Simulation summary

mBJ predicts that MgAg2ZrSe4 (magnesium silver zirconium selenide) (I-4) (biaxially strained by +1.2% in the (001) plane) has a calculated band gap of 2.0 eV.
HISS+SOC predicts that fluorite-type Sn2Pt (Fm-3m) has a calculated band gap of 0.0 eV.
DFT-HSE06 gives Zr2RuPt3Si4 (zirconium ruthenium platinum silicide) (P-4m2) a calculated band gap of 0.0 eV.
DFT-HSE06 gives AlSn2TaO6 (aluminum tin tantalum oxide) (Fm-3m) a calculated band gap of 2.8 eV.